First-principles data

[ωB97M-V//r²SCAN+rVV10] Si2H6 adsorbed on bare monoclinic HfO2(-111), coverage 0.76 per nm², intact (remark: not checked against measurements; at best metastable, as a reacted form is lower in r2SCAN+rVV10): adsorption energy (negative if bound) = -1.14 eV
[HSE06-D3//r²SCAN+rVV10] SiHCl3 adsorbed on Si(111)-(1×1)-H with monolayer H termination of the top Si atoms, molecularly adsorbed at 0.87 per nm² (remark: not checked against measurements): adsorption energy (negative if bound) = -0.39 eV
[r²SCAN+rVV10] EtI adsorbed on bare W(110), molecularly adsorbed at 0.88 per nm² (remark: this method missed its lab check; at best metastable, as a reacted form is lower in r2SCAN+rVV10): adsorption energy (negative if bound) = -1.55 eV
[HSE06-D3//r²SCAN+rVV10] ZrCp(NMe2)3 adsorbed on β-Si3N4(0001) with 6.0 NH2 and 6.0 NH per nm², molecularly adsorbed at 0.67 per nm² (remark: not checked against measurements): adsorption energy (negative if bound) = -0.97 eV
[RPBE//rev-vdW-DF2] adsorbed HI on Mo(110) (remark: the same calculation in rev-vdW-DF2 missed its lab check; some starts fell apart, so it may be short-lived): adsorption energy E_ads (negative = bound) = -0.32 eV
[rev-vdW-DF2//r²SCAN+rVV10] MoOCl4 adsorbate on non-crystalline SiO2 with an areal density of 4.1 OH groups per nm², molecularly adsorbed at 0.69 per nm² (remark: the same calculation in r2SCAN+rVV10 missed its lab check; one small patch, and a learned potential made the glass; the surface is metastable, as it has a lower form): adsorption energy (negative if bound) = -0.78 eV
[rev-vdW-DF2] NbF5 adsorbed on Si-terminated NbSi2(10-12) (remark: this method missed its lab check): adsorption energy E_ads (negative = bound) = -0.71 eV, E_f [reference phases: Nb(s), HF(g), H2(g)] = -5.41 eV
[r²SCAN+rVV10//rev-vdW-DF2] cyclic C(CHCH3)CHCHCHCH adsorbed on the Rh(211) surface (remark: the same calculation in rev-vdW-DF2 missed its lab check; the slab's lower magnetic state isn't used): adsorption energy E_ads (negative = bound) = -4.17 eV, formation energy with CH4(g) and H2(g) as reference states = 5.17 eV
[RPBE-D3//r²SCAN+rVV10] CoCp2 adsorbed on a free monolayer of h-BN, molecularly adsorbed at 0.74 per nm² (remark: not checked against measurements): adsorption energy (negative if bound) = -0.36 eV
[RPBE//rev-vdW-DF2] adsorbed SiCl2 on silicon-terminated MoSi2(10-11) (hexagonal polymorph) (remark: the same calculation in rev-vdW-DF2 missed its lab check; some starts fell apart, so it may be short-lived): adsorption energy E_ads (negative = bound) = -1.62 eV, formation energy E_f with respect to gaseous HCl, SiH4 and H2 = -1.70 eV
[r²SCAN+rVV10] 1-dimethylamino-2-propanol adsorbed on hydroxylated α-Al2O3(0001), with 15.3 bridging OH per nm², molecularly adsorbed at 0.73 per nm² (remark: not checked against measurements): adsorption energy (negative if bound) = -1.04 eV
[RPBE-D3//r²SCAN+rVV10] TiCl4(ads) on bare monoclinic-phase WO3(001), molecularly adsorbed at 0.92 per nm² (remark: not checked against measurements): adsorption energy (negative if bound) = -0.50 eV
[RPBE//rev-vdW-DF2] cyclo-C(CCH2)CHCHCHCH adsorbed on the Al/Ir-terminated IrAl(110) surface (remark: the same calculation in rev-vdW-DF2 missed its lab check): adsorption energy E_ads (negative = bound) = -1.29 eV, formation energy with CH4(g) and H2(g) as reference states = 9.55 eV
[r²SCAN+rVV10] tBuNH2 adsorbed on bare anatase TiO2(101), molecularly adsorbed at 0.86 per nm²: adsorption energy (negative if bound) = -1.57 eV
[rev-vdW-DF2] bis(cyclopentadienyl)ruthenium adsorbed on a bare Ta(110) slab, molecularly adsorbed at 0.81 per nm² (remark: the same calculation in r2SCAN+rVV10 missed its lab check; partly dissociated, with a bond stretched by over 18%): adsorption energy (negative if bound) = -3.45 eV
[vdW-DF2] H2S adsorbed on Cu(100), with half a layer of Cl in fourfold hollows (c(2×2)), molecularly adsorbed at 0.99 per nm² (remark: not checked against measurements): adsorption energy (negative if bound) = -0.18 eV
[HSE06-D3//r²SCAN+rVV10] GaEt3 adsorbed on a free monolayer of WSe2, molecularly adsorbed at 0.66 per nm² (remark: not checked against measurements): adsorption energy (negative if bound) = -1.10 eV
[optB88-vdW//rev-vdW-DF2] Ru(cod)(CO)3 adsorbed on Ru(0001), cod: 1,5-cyclooctadiene (remark: the same calculation in rev-vdW-DF2 missed its lab check; a ligand is bound by another atom than usual): adsorption energy E_ads (negative = bound) = -3.94 eV, formation energy referenced to solid Ru and gas-phase CH4, H2O and H2 = 9.60 eV
[rev-vdW-DF2//r²SCAN+rVV10] Ti(OiPr)4 adsorbed on Ge(100)-(2×1), with one H on each dimer atom, molecularly adsorbed at 0.39 per nm² (remark: not checked against measurements): adsorption energy (negative if bound) = -0.66 eV
[r²SCAN+rVV10] CO2 adsorbed at the bare (100) facet of TiN, molecularly adsorbed at 0.86 per nm² (remark: this method missed its lab check): adsorption energy (negative if bound) = -1.13 eV
[r²SCAN+rVV10] In(acac)3 adsorbed on fluorinated bixbyite In2O3(111), with 10.1 F per nm², molecularly adsorbed at 0.56 per nm² (remark: not checked against measurements; partly dissociated, with a bond stretched by over 18%; one of several forms of this termination): adsorption energy (negative if bound) = -2.56 eV
[RPBE//rev-vdW-DF2] cyclo[CH(SiH3)CHCHCHCH] adsorbed on Co/Si-terminated CoSi2(110) (remark: the same calculation in rev-vdW-DF2 missed its lab check): adsorption energy E_ads (negative = bound) = -0.17 eV, formation energy E_f with respect to gaseous SiH4, CH4 and H2 = 6.50 eV
[HSE06-D3//r²SCAN+rVV10] HfCl4 on AlN(10-10) with each top-layer Al capped by one F and each top-layer N by one H, molecularly adsorbed at 1.08 per nm² (remark: not checked against measurements): adsorption energy (negative if bound) = -1.49 eV
[ωB97M-V//r²SCAN+rVV10] AlMe3 adsorbed on GaN(0001), with NH2 on three in four of the top Ga atoms and NH3 on the rest, molecularly adsorbed at 0.95 per nm² (remark: not checked against measurements; the slab has an unscreened polarization field; counts from the monomer, though the vapour can be largely dimers): adsorption energy (negative if bound) = -1.13 eV